Simulation summary

Calculations on SbNO (space group Cc) with DFT-PBEsol (remark: without LO-TO splitting) yield a highest phonon wavenumber at q = 0 (without LO–TO splitting) of 846 cm^-1.
With DFT-PBEsol, we obtain for BiInO4 (space group P2/c) (+3% (001) biaxial strain) (remark: without LO-TO splitting) a highest phonon wavenumber at q = 0 (without LO–TO splitting) of 606 cm^-1.